DFT results

r2SCAN+rVV10 run on bare Co(0001), gain peak (mostly the C-C stretch of CH bonded to two C) in the infrared difference spectrum (after less before, reacting groups only, field normal to the surface, 20 cm-1 line width) of the step aniline → NHPh* + H* (aniline dissociates at a bond to H), 0.8 nm² cell (remark: such values missed their lab check in r2SCAN+rVV10; the product may have lower forms) finished: harmonic frequency = 1456 cm⁻¹
r2SCAN run on hexagonal Ta5N6 [P63/mcm, No. 193], Mn-on-N substitution (remark: not checked against measurements; the ideal crystal is unstable in this method; a structure wasn't relaxed in its final electronic state; the lone guest isn't fully relaxed) finished: defect formation energy of dissolved Mn, chemical potentials set by bulk Mn and N2 = 4.22 eV
rev-vdW-DF2 run on bare Rh(111), band of the antisymmetric Co-C stretch of CH bonded to two C and Co (2 modes per cell) at the reacting site after the step CoCp(CO)2 → Co(C5H5)(CO)* + CO*, 1.0 nm² cell (remark: not checked against measurements; the product may have lower forms) finished: infrared intensity per cell for polarization perpendicular to the surface = 0.2 km/mol
r2SCAN ΔSCF on r2SCAN+rVV10 geometries run on hydroxylated hexagonal La2O3(0001) (10.0 OH/nm²), surface O atom (bonded to 3 La, and to Hf of the adsorbate; 0.3 Å below the adsorbate-free surface's top heavy atom) beside the adsorbed product of the step O-Hf(NEtMe)3* + H2O → O-Hf(NEtMe)2(OH)* + HNEtMe (earlier: Hf(NEtMe)4 binds at O-H and loses NEtMe as HNEtMe), θ = 0.83 nm⁻² (remark: its lab check passed, but had no case like this; one of several forms of this termination; the surface is metastable, as it has a lower form; the product may have lower forms; a little less sure, as it converged slowly) finished: EB(O 1s) (adsorbate-free surface E_vac = 0, calibrated to one experimental line) = 532.43 eV
PBEsol on HSE06 geometries run on rutile titanium dioxide, Pd-on-Ti substitution, charge +2, spin 1, about Cs symmetry, nucleus: Pd with 6 O at 1.94 to 1.97 Å, part of the defect, 1.94 Å from the atom with the most spin (remark: transition-metal guests' couplings missed their lab check; a lower, rearranged state exists; the orbital term is left out, and may be large) finished: anisotropic hyperfine parameter b for ¹⁰⁵Pd (A∥ = a + 2b) = -4.84 MHz
r2SCAN run on germanium-I, O-S pair (O_i–S_Ge), at the measured lattice, charge +2, Cs symmetry, atom: the defect's O, with 2 Ge as neighbours finished: Einstein wavenumber ν̃_E in the stiffest direction with the remaining atoms held fixed = 800 cm⁻¹, single-atom vibrational frequency along the axis of intermediate stiffness with all other atoms frozen = 368 cm⁻¹, single-atom vibrational frequency in the softest direction with all other atoms frozen = 115 cm⁻¹
rev-vdW-DF2 run on Zn(C2H5)2 on Ru(0001) precovered with C5HF6O2 (hfac) at 1.3 per nm², 1.59 nm² cell, hfac: hexafluoroacetylacetonate (remark: an adsorbed state may be short-lived; it may split as it lands) finished: adsorbate net charge from Bader charge analysis = 0.06 e, Δφ on adsorption = -0.20 eV, largest harmonic frequency of the adsorbed species = 3000 cm⁻¹
PBEsol run on clean Mo(110) surface, band of the umbrella of CH3 bonded to Si (one mode per cell) at the reacting site after the step SiHMe3 → SiMe3* + H*, lateral cell size 1.1 nm² (remark: not checked against measurements; the product may have lower forms) finished: infrared intensity per cell for polarization perpendicular to the surface = 2.4 km/mol
HSE06 run on diamond cubic Si [Fd-3m], Pt on Si's site next to S on Si's site, charge -1, spin 1/2, about Cs symmetry, nucleus: Si with 4 Si at 2.36 to 2.37 Å, 3.83 Å from the atom with the most spin, mean of 2 alike (remark: this charge is never the stable one; the isotropic part lacks core polarization) finished: isotropic HFCC of ²⁹Si = -42.3 MHz, axial component b of the ²⁹Si hyperfine tensor (A∥ = a + 2b) = -3.92 MHz
RPBE//r2SCAN+rVV10 run on (111) CaF2 surface, reaction CaI2* → Ca vacancy + CaI2(g) at a top Ca atom (originally bonded to 7 F), lateral cell area of 1.52 nm² (remark: not checked against measurements; a state may be metastable) finished: desorption energy (E_des) of the etch product = 3.85 eV
r2SCAN run on a-GaZnO (Ga:Zn = 5:1), O atom (of those within 4 Å) whose 1s level changes most at an O vacancy (charge 0) (remark: such values missed their lab check; a learned potential made the glass; some sites include a lasting rearrangement of the glass) finished: average absolute quadrupolar coupling constant C_Q of O-17, 7 sites bonded to 3 Ga = 4.96 MHz, mean abs(C_Q) of ¹⁷O bonded to 3 Ga and 1 Zn (3 sites) = 2.10 MHz
r2SCAN+rVV10 on rescaled rev-vdW-DF2 geometries run on one Ir atom filling a single Ni vacancy 0.7 Å beneath the Si-terminated (111) facet of NiSi2 (remark: the same calculation in rev-vdW-DF2 missed its lab check on pure metals) finished: reaction energy for substituting Ir for Ni, consuming solid Ir and forming ferromagnetic solid Ni = -0.52 eV, E_segr from a like site at 3.8 Å depth to this site (negative if exothermic) = 0.18 eV
optB88-vdW//rev-vdW-DF2 run on Si3H8* dissociation to SiH3SiHSiH3* and H* on the Ni/Si-terminated NiSi(111) surface at a preadsorbed PF3 coverage of 2.6 nm⁻², simulation cell of 1.16 nm² in the surface plane (remark: the same calculation in rev-vdW-DF2 missed its lab check on clean surfaces' barriers; any barrier to entering the layer is left out) finished: saddle-point energy with respect to the gaseous reactant = -0.26 eV
DD-r2SCAN run on CuAu-I ordered In0.5Ga0.5As, Au-on-Ga substitution, overall spin moment 0 μB when the defect charge is 0, 1 μB when it is -1 (remark: the spin is unsure; such values missed their lab check) finished: ΔE_rel at q = 0, initial geometry q = -1 = 0.07 eV, electron–phonon coupling strength (Huang–Rhys factor) in charge state 0, from the geometry of charge state -1 = 5.4, effective harmonic phonon energy of the q = 0 potential energy curve in the 0/-1 configuration coordinate diagram = 11 meV, ΔE_rel at q = -1, initial geometry q = 0 = 0.08 eV, electron–phonon coupling strength (Huang–Rhys factor) in charge state -1, from the geometry of charge state 0 = 5.8, effective harmonic phonon energy of the q = -1 potential energy curve in the 0/-1 configuration coordinate diagram = 11 meV
LAK on r2SCAN geometries run on InGaZnO4 with an amorphous structure, H atom (neighbours Zn at 1.71 Å (which has 3 O), Zn at 1.76 Å (3 O); nearest O at 2.82 and 2.90 Å) at an O vacancy holding one H (charge 0; as H on metal; the missing O was bonded to 1 Ga and 2 Zn; nearest metals Ga at 1.9 Å, Zn at 1.9 Å, Zn at 2.2 Å, Zn at 3.4 Å and Ga at 3.8 Å) (remark: not checked against measurements; a learned potential made the glass; it may ionize in a larger cell; this form is never the stable one in HSE06) finished: Fermi contact term of the ¹H hyperfine interaction = 103 MHz, principal ¹H hyperfine coupling constant of least magnitude = 97.0 MHz, principal hyperfine parameter Aii of ¹H (second largest in magnitude) = 99.0 MHz, largest-magnitude eigenvalue of the ¹H hyperfine matrix = 113 MHz
HSE06 ΔSCF on r2SCAN geometries run on a-InGaO (In:Ga = 2:1), O atom (neighbours Ga at 1.84 Å (which has 3 O), In at 2.09 Å (5 O), In at 2.13 Å (6 O); 3.39 Å from the defect) at an O vacancy holding one H (charge -1; as H on metal; the missing O was bonded to 2 In and 2 Ga; nearest metals In at 1.9 Å, Ga at 1.9 Å, Ga at 2.1 Å, In at 2.6 Å and Ga at 3.5 Å) (remark: not checked against measurements; a learned potential made the glass; metals trap two of the electrons, and in HSE06 such forms are almost never as stable as charge +1; without the cell's charged background, about 0.2 eV higher per unit of positive charge) finished: core-electron binding energy shift ΔCEBE of O 1s from the O mean in the defect-free film = -0.05 eV
HSE06 on r2SCAN geometries run on a-GaZnO (Ga:Zn = 1:1), O atom (bonded to 2 Ga and 1 Zn; 3.39 Å from the defect) at an O vacancy (charge +2; the missing O was bonded to 2 Ga and 1 Zn; nearest metals Ga at 1.6 Å, Ga at 2.0 Å, Zn at 2.0 Å, Zn at 3.0 Å and Zn at 3.4 Å) (remark: such values missed their lab check; a learned potential made the glass; includes a lasting rearrangement of the glass; the sign means little, as η is near 1) finished: ¹⁷O quadrupole coupling constant (C_Q) = 4.53 MHz
rev-vdW-DF2 run on 4-atom Mg cluster on β-Si3N4(10-10) with 4.5 NH2 and 4.5 NH per nm², most stable structure located, not reacted with the substrate (remark: the same calculation in r2SCAN+rVV10 missed its lab check; may include a change of the surface itself; a cluster changed between flat and heaped in this method; the flat form isn't level) finished: energy per atom to break the cluster up completely into isolated adatoms on the surface = 0.37 eV, ΔE for detaching one adatom to infinite separation on the surface = 0.69 eV, energy per atom relative to the bulk metal = 0.73 eV, per-atom atomization energy of the supported cluster, to free atoms and the bare surface = 0.64 eV, energy cost of dividing into two surface-bound clusters with 2 and 2 atoms = 1.13 eV
rev-vdW-DF2//r2SCAN+rVV10 run on Cl-covered 4H-SiC(11-20) (bare starting surface, 3.7 Cl nm⁻²), reaction HCl(g) → Cl(surface) + 1/2 H2(g), lateral cell area of 1.07 nm² (remark: r2SCAN+rVV10 missed its lab check on metals) finished: ΔEr averaged over coverage from 0 to this value = -1.29 eV
LC-ωPBE-D3(BJ)/SMD//B3LYP-D4 run on the aqueous cleavage of the Si-N bond of SiF3-NHSiH3 (a cluster model of silicon nitride) by H3PO4, no further explicit waters, etchant at 1 mol/L, associative path (remark: this method missed its lab check; no saddle was found, so a constrained structure stands in for it) finished: G_rel of the 1st TS (forming Si–O bond, 25 °C, zero at separated reactants) = 30.2 kJ/mol
LAK on r2SCAN geometries run on amorphous mixed oxide of indium, gallium and zinc in the atomic proportions 2:3:1, Ga atom (bonded to 4 O at 1.81 to 1.87 Å) (the higher in coupling of 2 such), defect-free, melt-quenched sample 4 (remark: such values missed their lab check; a learned potential made the glass) finished: ⁷¹Ga C_Q = 19.5 MHz
HSE06 ΔSCF on r2SCAN+rVV10 geometries run on (-111) face of monoclinic-phase HfO2 hydroxylated to 2.3 terminal and 2.3 bridging OH nm⁻² with 2.3 coadsorbed H2O nm⁻², O atom (bonded to H and C; accepting an H bond from O, donating an H bond to O) of intact adsorbed hexafluoroacetylacetone (enol), θ = 0.76 nm⁻² (remark: its lab check passed, but had no case like this; at best metastable, as a reacted form is lower; a bond of the surface opens) finished: EB(O 1s) (adsorbate-free surface E_vac = 0, calibrated to one experimental line) = 537.61 eV, EB(O 1s) − EB(substrate O 1s) = 2.89 eV
PBE0-D3(BJ)/SMD//B3LYP-D4 run on hydrolytic cleavage of the silicon–oxygen bond of the SiO2 model compound SiF3-OSi(OH)3 by H3O⁺ in aqueous acid, no explicit water beyond the model, etchant concentration 1 mol·L⁻¹, associative mechanism (remark: this method missed its lab check; with so few waters the separated reactants lie too high, so the etchant seems too reactive) finished: complexation free energy at 25 °C (reactant complex minus separated reactants) = -0.4 kJ/mol, Gibbs energy of activation for TS1 measured from the separated reactants (Si-O formation and H transfer, 25 °C) = 110.6 kJ/mol, ΔG(INT) vs. separated reactants (adduct, 25 °C) = 71.2 kJ/mol, free-energy change from the separated reactants to the second transition state (Si–O bond scission accompanied by hydrogen transfer) at 25 °C = 72.7 kJ/mol, Gibbs energy ΔG of the post-reactive complex relative to the reactants at infinite separation (25 °C) = 49.3 kJ/mol
ωB97M-V/C-PCM//B3LYP-D4 run on Si–Si bond cleavage in the silicon cluster model SiH2F-SiH3 by OH⁻ in the presence of N(CH3)4⁺ in aqueous solution, 3 extra explicit H2O, [preassociated etchant] = 1 M, associative mechanism (remark: this method missed its lab check; rough, as its top isn't a saddle) finished: Gibbs free energy barrier at 25 °C (largest rise from the reactants or any preceding minimum) = 31.7 kJ/mol, log10 of the reaction rate per bond in 1/s from the Eyring equation at 25 °C with the preassociated etchant complex at 1 M = 7.2